Task: estimate the WC result for HfMoO5 (space group I4mm).
Answer: calculated bandgap energy 1.0 eV